| formula | space group | method | result |
|---|---|---|---|
| Zn₂Cu₉La₃ | Immm, no. 71 | r2SCAN | ξ0 (clean limit, r2SCAN) 442 nm; intrinsic London penetration depth 65 nm; electron–phonon coupling constant times mean square phonon energy in r2SCAN 72 meV²; logarithmic moment ω_log of the Eliashberg spectral function at the r2SCAN level 8.9 meV |
| AuHo | Cmcm, no. 63 | r2SCAN | ξ0 (clean limit, r2SCAN) 4072 nm; intrinsic London penetration depth calculated with r²SCAN 58 nm; electron–phonon coupling constant times mean square phonon energy 40 meV²; logarithmic moment ω_log of the Eliashberg spectral function at the r2SCAN level 7.8 meV |
| Cu2Te2Se | P-1 | r2SCAN | ξ0 (clean limit, r2SCAN) 3753 nm; intrinsic London penetration depth calculated with r²SCAN 116 nm; electron–phonon coupling constant times mean square phonon energy 39 meV²; logarithmic moment ω_log of the Eliashberg spectral function at the r2SCAN level 6.5 meV |
| LaBi2 | Pnnm | r2SCAN | ξ0 (clean limit, r2SCAN) 1967 nm; intrinsic London penetration depth calculated with r²SCAN 50 nm; electron–phonon coupling constant times mean square phonon energy 37 meV²; logarithmic moment ω_log of the Eliashberg spectral function at the r2SCAN level 7.7 meV |